LiClO2 (P42/ncm) was studied in r2SCAN+rVV10, where its density equals 2.26 g/cm³, its energy above competing phases equals 251 meV/atom and its cohesive energy equals 3.00 eV/atom.